## pair of neutral S and Fe atoms in vacuum, lowest electronic state found, unrestricted calculation
scalar-relativistic r2SCAN results
⟨S²⟩ value at R = 1.1 Å: 6.01
⟨S²⟩ value at R = 1.2 Å: 6.01
⟨S²⟩ value at R = 1.3 Å: 6.01
⟨S²⟩ value at R = 1.4 Å: 6.01
⟨S²⟩ value at R = 1.5 Å: 6.02
⟨S²⟩ value at R = 1.6 Å: 6.03

## intermetallic Al$_{3}$Sc (Pm-3m), B trapped at a vacancy of Al, B with 4 Al and 4 Sc neighbors
PBEsol on rescaled r2SCAN geometries results
remark: not checked against measurements
vacancy trapping energy of interstitial boron neglecting zero-point energy (positive when trapping is favorable): 0.87 eV
zero-point-corrected vacancy binding energy E$_{bind}$ of interstitial B (ZPE from r2SCAN, positive when binding is favorable): 0.95 eV

## H at an interstitial site in amorphous In-Ga-Zn oxide (In:Ga:Zn = 2:1:2 at. ratio), sample #3, 161 atoms
HISS results
remark: a learned potential made the glass; the activation energy is too high, to judge by measurements
long-range migration barrier from the lowest-energy site, charge state +1: 1.13 eV

## tantalum nitride Ta$_{2}$N (P-31m), Co atom occupying a N lattice site ($\mathrm{Co_{N}}$), lowest of the nonequivalent sites, elemental-reference or zero-vacancy-energy bounds for the rich limits, equilibrium with other compounds disregarded
RPBE on r2SCAN geometries results
remark: not checked against measurements
solution energy of Co under Ta-rich conditions, relative to bulk Co: 2.58 eV
solution energy of Co under N-rich conditions, relative to bulk Co: 4.93 eV

## the gas-phase protolysis SiHCl3 + CH3CH(CH3)OH → SiHCl2OCH(CH3)2 + HCl
transition-state theory with Eckart tunneling on ωB97M-V//ωB97X-D3(BJ) results
remark: this method missed its lab check on rates
log10(k$_{∞}$/k$_{coll}$) at 100 °C: -11.6
log10(k$_{∞}$/k$_{coll}$) at 200 °C: -10.5
log10(k$_{∞}$/k$_{coll}$) at 300 °C: -9.8
log10(k$_{∞}$/k$_{coll}$) at 400 °C: -9.2

## Si(100)-(2×1), with one H on each dimer atom, reaction Ru(tmm)(CO)3 → Ru(tmm)(CO)2* + CO (Ru(tmm)(CO)3 = tricarbonyl(trimethylenemethane)ruthenium), 1.18 nm² cell
rev-vdW-DF2//r2SCAN+rVV10 results
remark: not checked against measurements
reaction energy to the adsorbed products, relative to the separated reactants: 0.43 eV
reaction energy to the fully separated products, referenced to the separated reactants: 0.60 eV
product desorption energy: 0.18 eV

## bare Ir(111), ordered monolayer of the thiol C12H26S (R-SH → RS* + ½ H2, R = dodecyl)
optB88-vdW on rev-vdW-DF2 geometries results
remark: not checked against measurements; a thicker slab probably binds a little more strongly; a small difference, which magnifies errors
incremental reaction energy per added molecule (3.93 → 4.49 nm⁻², negative if exothermic): -3.0 eV
incremental reaction energy per added molecule (4.49 → 5.24 nm⁻², negative if exothermic): -1.6 eV

## amorphous InGaZnO4 of low density (5.24 g/cm³), In atom (neighbours O at 2.06, 2.06, 2.09 and 2.11 Å; nearest metal Zn at 3.24 Å; 5.4 Å from the defect) at an O vacancy (charge +1; the missing O was bonded to 1 In, 1 Ga and 2 Zn; nearest metals In at 1.9 Å, Zn at 2.3 Å, Zn at 2.4 Å, Ga at 2.7 Å and Zn at 3.6 Å)
HSE06 on r2SCAN geometries results
remark: a learned potential made the glass; this form is never the stable one in HSE06
spin-up minus spin-down s-electron count in the atomic PAW sphere: 0.005 electrons
spin-up minus spin-down p occupancy of the atom's PAW sphere: 0.002 electrons
d component of the site-projected spin magnetisation (PAW sphere): 0.001 electrons

## amorphous In$_{2}$O$_{3}$, In atom (bonded to 6 O; 3.91 Å from the defect) at an O vacancy (charge +2; the missing O was bonded to 3 In; nearest metals In at 2.1 Å, In at 2.1 Å, In at 2.3 Å, In at 3.5 Å and In at 3.6 Å)
r2SCAN meta-GGA results
remark: such values missed their lab check, which had only other elements; a learned potential made the glass; includes a lasting rearrangement of the glass
quadrupole coupling constant C_Q of ¹¹⁵In: 214 MHz
asymmetry parameter of the nuclear quadrupole interaction: 0.40

## interstitial H near the interface of h-BN on monolayer MoS2, 3.6 Å into the h-BN from interface 2, bonded to 1 N at charge +1, bonded to 2 B at charge -1
HISS results
remark: one site in one model; one charge is only metastable; includes a wider rearrangement of the stack; not converged with the cell's size; the same calculation in HSE06 missed its lab check
+1/0 transition energy above the valence-band top of single-layer MoS$_{2}$: 3.61 eV
+1/-1 transition energy above the valence-band top of single-layer MoS$_{2}$: 2.87 eV

## pair of neutral Si and Re atoms in vacuum, stationary Si atom bombarded by Re at the stated lab energy, classical treatment, repulsive wall only, lowest state found
scalar-relativistic r2SCAN results
remark: not checked against measurements
nuclear stopping cross section at 763 eV: 681 eV Å²
nuclear stopping cross section at 2289 eV: 1260 eV Å²
nuclear stopping cross section at 7630 eV: 2190 eV Å²
nuclear stopping cross section at 22890 eV: 3350 eV Å²

## surface dissociation step CH$_{3}$NH$_{2}$* + * → CH$_{3}$NH* + H* on N/Ti-terminated TiN(100)
harmonic transition-state theory on rev-vdW-DF2 results
remark: this method missed its lab check on barriers
log10 of the forward rate constant in s⁻¹ at 200 °C: 2.9
log10 of the forward rate constant in s⁻¹ at 300 °C: 4.6
log10 of the forward rate constant in s⁻¹ at 400 °C: 5.9
log10 k$_{b}$ (s⁻¹ per site, unit coverages) at 300 °C: 9.0
log10 of the reaction probability per incident gas molecule at 300 °C: -3.7

## m-HfO$_{2}$, Ir atom occupying a Hf lattice site ($\mathrm{Ir_{Hf}}$), q = -1
r2SCAN meta-GGA results
Bader effective charge of an individual O atom at a distance of 5.3 Å from the defect center: -1.29 e
Bader effective charge of an individual O atom at a distance of 5.5 Å from the defect center: -1.30 e

## surface-methylated a-SiO$_{2}$ mimicking SiOCH (per nm²: 2.8 Si-CH$_{3}$, 1.4 OH) with O-MoF$_{5}$* grafted by reaction of MoF$_{6}$ at O-H* (byproduct HF), H2 adsorbed, 1.45 nm² slab cell, gas phase at 10 Pa
transition-state theory on optB88-vdW//r2SCAN+rVV10 results
remark: not checked against measurements; one patch of a glass that a learned potential made; the slab may have a lower form
common logarithm of the fraction of sites occupied by the intact molecule at equilibrium at 250 °C, disregarding reactions: -6.6

## CH$_{3}$CH$_{2}$CH* dissociation to CH$_{3}$CH$_{2}$C* + H* over the hexagonal MoSi$_{2}$(10-11) surface with Si termination
RPBE//rev-vdW-DF2 results
remark: not checked against measurements
reaction energy with each species adsorbed separately: 0.51 eV

## wurtzite GaN, Ge atom occupying a N lattice site ($\mathrm{Ge_{N}}$), spin state with total moment 1 μB for defect charge 0 and 0 μB for defect charge -1
DD-r2SCAN results
total mass-weighted distortion ΔQ (0/-1): 1.55 amu^½ Å
maximum ionic displacement between the 0 and -1 charge states: 0.08 Å

## amorphous In-Ga-Zn-O (In:Ga:Zn = 1:2:1), O atom (bonded to 1 In and 2 Ga; 2.46 Å from the defect) at interstitial H (charge -1; as a hydroxyl; nearest metals Ga at 2.5 Å, Ga at 2.6 Å, Ga at 2.9 Å, Ga at 3.0 Å and Zn at 3.2 Å)
r2SCAN meta-GGA results
remark: not checked against measurements; a learned potential made the glass; metals trap two of the electrons, and in HSE06 such forms are almost never as stable as charge +1; without the cell's charged background, about 0.2 eV higher per unit of positive charge; with the core hole its sign may differ
initial-state chemical shift of the O 1s binding energy from its mean in the defect-free film: 0.28 eV
ΔE$_{B}$(O 1s, initial state) with respect to the same site in the defect-free cell: -0.28 eV

## zinc-blende InP (F-43m), P-site vacancy ($\mathrm{V_{P}}$), spin state with total moment 1 μB for defect charge +2 and 0 μB for defect charge +1
DD-r2SCAN results
remark: one charge is never the lowest (negative U); such values missed their lab check
vertical optical emission energy, conduction band to defect, charge +2 before capture: 0.73 eV
vertical excitation energy from the VBM to the defect level, initial charge state +2: 0.75 eV

## intermetallic LaRh$_{3}$ (P6$_{3}$/mmc), at the r2SCAN equilibrium geometry
r2SCAN + Boltzmann transport with a constant mean free path results
remark: this method missed its lab check; the bands' parts of the mean Hall coefficient nearly cancel, so unequal scattering could change even its sign
295 K Hall concentration (unsigned, from the mean Hall coefficient): 8.85 ×10²² cm⁻³
295 K Hall mobility per nm of MFP: 0.535 cm²/(V s)

## gas-phase reaction PCl2(OSiMe3) → PCl2 + OSiMe3
CCSD(T)//PBE0-D3(BJ) results
remark: not checked against measurements
ΔH$_{diss}$(298 K) of the bond: 431.8 kJ mol⁻¹

## bare Ru(0001) surface, reaction RuO4 → RuO4* (between the inhibitors) at a full inhibitor layer of CF3COOH (bound by CF3COOH → C2O2F3* + ½ H2; 6.3 per nm²), A = 1.57 nm² per cell
optB88-vdW//r2SCAN+rVV10 results
remark: not checked against measurements; the inhibitors move aside, over an unknown barrier
reaction energy to the adsorbed products, relative to the separated reactants: -1.79 eV

## Mo(110) with 0.9 F per nm² on its terrace, etch step *MoOF3 + *F → MoOF4(g) (the Mo is an adatom, and takes F from the terrace), 1.12 nm² cell
r2SCAN+rVV10 results
remark: other bonds change too
ΔE$_{ZPE}$ for the activation barrier: 0.01 eV
ZPE correction to the reaction energy toward the non-interacting products: 0.03 eV

## Cr3Si-type Mo$_{3}$Si
RPBE results
remark: not checked against measurements
EPC constant λ: 0.428
transport lambda from the Eliashberg transport spectral function, 2∫α²_trF(ω)/ω dω: 0.410
ω$_{log}$: 23.7 meV

## Ga2O3 (R-3c), slip by 1/3[11-20] on (0001), between atomic planes 0.59 Å apart
HSE06 on r2SCAN geometries results
remark: not checked against measurements
unstable stacking fault energy γ$_{usf}$ with relaxation only normal to the slip plane: 2439 mJ/m²

## S substitution for Ni at the (111) TB in MnP-type NiSi, substitutional at a Ni site 0.3 Å from the GB plane, one solute per 1.14 nm²
r2SCAN meta-GGA results
remark: not checked against measurements; the solute relaxes over 1 Å off that site
bulk-to-segregation-site energy difference for the solute, substitutional in bulk NiSi as reference (negative = exothermic segregation): -1.04 eV

## BeO (P63mc), I2 stacking fault on (0001), under 3% compressive strain along the plane's normal, counting the work against that constant stress
PBEsol on r2SCAN geometries results
remark: not checked against measurements
fault energy per unit area: 95.4 mJ/m²

## polar orthorhombic (Pca21) ZrO2 with N on 3.12% of the anion sites and F on 3.12% of the anion sites, stress-free, Zr32O60N2F2 cell
r2SCAN meta-GGA results
average low-frequency dielectric constant at constant strain: 25.2
ε$_{a}$ at fixed strain (static, long axis): 21.8
low-frequency dielectric constant along [010], clamped cell: 26.4
polar-axis (c) static dielectric constant, strain-clamped: 27.5

## wurtzite-type GaN with boron substituted on 16.7% of the cation sites, (0001) thin film under 0% biaxial strain, one quasirandom Ga$_{40}$B$_{8}$N$_{48}$ supercell
DFT-LDA results
remark: not checked against measurements
lattice constant a: 3.049 Å
c-axis length: 4.985 Å

## near-interface V_O in a SiO$_{2}$/Si$_{3}$N$_{4}$ stack, 4.0 Å deep in the a-SiO$_{2}$ layer measured from interface 1, bonded to 2 Si
HISS results
remark: one site in one model; shallow levels aren't counted
q for E$_{VBM}$ ≤ E$_{F}$ ≤ E$_{CBM}$ in a-Si$_{3}$N$_{4}$: 0.00 e

## pair of neutral Ba and Pt atoms in vacuum, lowest electronic state found, unrestricted calculation
scalar-relativistic r2SCAN results
N↑ − N↓ at 0.9 Å separation: 0.00
N↑ − N↓ at 1 Å separation: 0.00
N↑ − N↓ at 1.1 Å separation: 0.00
N↑ − N↓ at 1.2 Å separation: 0.00
N↑ − N↓ at 1.3 Å separation: 0.00
N↑ − N↓ at 1.4 Å separation: 0.00

## Mg at a Σ = 13 (320)[001] symmetric tilt GB in face-centred cubic Cu, Γ = 1/0.69 atoms/nm²
RPBE results
remark: only its sign in r2SCAN was checked against measurements
change in ideal work of separation per segregant atom, Rice-Wang thermodynamic model, segregant at its most favourable site on either fracture surface (negative if embrittling): 0.09 eV

## the gas-phase dissociation W(CO)5(OH2) → W(CO)5 + H2O
B2GP-PLYP-D3(BJ)//ωB97X-D3(BJ) results
remark: not checked against measurements
dissociation energy at 0 K: 0.97 eV